First-principles data

When YAgZn₁₁ [C2/m] is calculated with r2SCAN meta-GGA, the g(EF) is 0.24 per eV per atom.
We ran r2SCAN meta-GGA on SrIrPdAl₂ [P4/nmm] and found that its g(EF) is 0.46 per eV per atom.